First-principles data

When monoclinic Ta2Lu3Y3O14 (space group C2, monoclinic) is calculated with DFT-LDA (remark: doubtful: it includes the strain energy of another functional's geometry), the ΔE_f is -3.75 eV/atom.
We ran TASK on triclinic C4H4Cl2 (space group P-1, triclinic) (under 4.5 GPa) (remark: doubtful) and found that its m_h* (harmonic average over directions) is 2.204 m0.
When tetragonal Al3Mn (space group P42/mnm, tetragonal) (+1.6% (001) biaxial strain) is calculated with PBEsol+DMFT, the largest paramagnetic-state d-shell local moment at long times is 0.824 μ_B, the max. d-shell μ_inst is 2.017 μ_B and the quasiparticle mass renormalisation is 1.909.
We ran r²SCAN on tetragonal CrCuBaAs2 (space group I-4m2, tetragonal) (++− spin pattern) and found that its density of states within about 0.4 eV of the Fermi energy is 0.591 states/eV per atom, its degree of spin polarisation around E_F is 4.17 % and its max. atomic spin moment m_s is 3.007 μ_B.
We ran GGA-PBEsol on Cu7Cd (space group Fm-3m) and found that its bulk elastic modulus is 147 GPa.
When rhombohedral SnTl4Se8 (space group R3m, rhombohedral) is calculated with r²SCAN-L (remark: doubtful: it includes the strain energy of another functional's geometry), the ΔE_f is -0.19 eV/atom.
We ran BEEF-vdW on orthorhombic Ta2HfC (space group Cmmm, orthorhombic) (Cmmm atomic arrangement with 67% mixed pairs) and found that its calculated energy gap is 0.00 eV.
We ran GGA-PBEsol on Sc2Al3SiGe (space group P-1) (P-1 order with 0% unlike pairs) and found that its V/N is 17.0 Å³/atom.
When tetragonal In2CoSc3 (space group P4/mmm, tetragonal) (under 15 GPa) is calculated with r²SCAN, the density of states within about 0.2 eV of the Fermi energy is 0.392 states/eV per atom and the degree of spin polarisation around E_F is -20.10 %.
When cubic AgAu (space group Pm-3m, cubic) is calculated with r²SCAN, the V/N is 17.6 Å³/atom.
We ran GAM on rhombohedral AlGa6As6Sb (space group R3m, rhombohedral) (remark: doubtful: it includes the strain energy of another functional's geometry) and found that its ΔE_f is -0.17 eV/atom.
We ran r²SCAN on orthorhombic Ni2RhCr (space group F222, orthorhombic) (+2.4% (001) biaxial strain) (remark: doubtful) and found that its largest Cr–ligand distance in the first coordination shell is 2.616 Å and its out-of-plane strain ε_⊥ for the (001) orientation is -2.461 %.
We ran HSEsol on tetragonal In2Ga2La2O (space group I4/mmm, tetragonal) and found that its V/N is 23.6 Å³/atom.
We ran DFT-LDA on tetragonal cerium disulfide (space group P4/nmm, tetragonal) (remark: doubtful: it includes the strain energy of another functional's geometry) and found that its ΔE_f is -1.89 eV/atom. In experiments on CeS2 (phase not stated), the formation enthalpy is -2.225 eV/atom (298 K).
When URhIn (space group P-62m) is calculated with HSE, the density of states within about 0.2 eV of the Fermi energy is 0.648 states/eV per atom, the degree of spin polarisation around E_F is 10.93 % and the max. atomic spin moment m_s is 2.078 μ_B.
When LaScAg2Cd2P4 (space group P3m1) is calculated with HSE, the V/N is 20.9 Å³/atom.